r2SCAN+SOC gives NbV5Sn2 (space group P-4m2) (remark: doubtful: it includes the strain energy of another functional's geometry) a formation energy per atom of -0.1 eV per atom.
vdW-DF3-opt1 gives MgTiIrGa (space group F-43m, No. 216) a formation energy per atom of -0.6 eV per atom.
PET-MAD-S 1.6 (machine-learned potential) gives In6AlAs6Bi (space group R3m, No. 160) a formation energy per atom of -0.3 eV per atom.
AM05+SOC gives Al5P2AsSb2 (space group I-4m2, No. 119) (remark: doubtful: it includes the strain energy of another functional's geometry) a formation energy per atom of -0.3 eV per atom.
LDA predicts that Ti2NbSi2 (space group P4/mbm, No. 127) has a formation energy per atom of -0.8 eV per atom.
PET-OMAD-S (machine-learned potential) gives Al4PAsSb2 (space group R3m) a formation energy per atom of -0.3 eV per atom.
GGA-PBEsol predicts that Zn4AsPN6 (space group Cm, No. 8) has a formation energy per atom of -0.3 eV per atom.
PET-MAD-S 1.6 (machine-learned potential) gives SrZn2 (space group I41/amd, No. 141) a formation energy per atom of -0.3 eV per atom.
r²SCAN gives Rh5Zn (space group P4/mmm, No. 123) a formation energy per atom of -0.1 eV per atom.
rVV10 gives Rb2Zn2H4ClF (space group I4/mmm, No. 139) a formation energy per atom of -0.7 eV per atom.
r2SCAN+SOC gives Hg2Zn2S3Te (space group P3m1, No. 156) (remark: doubtful: it includes the strain energy of another functional's geometry) a formation energy per atom of -0.5 eV per atom.
GGA-PBEsol predicts that Ca2Rh3Cu2B4 (space group Fmmm, No. 69) has a formation energy per atom of -0.3 eV per atom.